Computed values

Crystal	System	Functional	Lowest Wiberg bond order from Sc to the ligand's phosphoryl O	Highest Wiberg bond order from Sc to the ligand's phosphoryl O	Wiberg index for the scandium–hydroxide bond	Minimum scandium–water Wiberg bond index	Greatest Sc–O_w Wiberg index among the water ligands
aqueous [Sc(C2H5O7P2)(OH)(H2O)3]⁻	distorted octahedral, singlet, ligand bound by 2 phosphoryl O, protonated at alcohol O and phosphoryl O; ligand, in any protonation state: 1-hydroxyethane-1,1-diphosphonate	ωB97M-V/SMD//B3LYP-D4 with no outer waters	0.51	0.56	0.81	0.27	0.31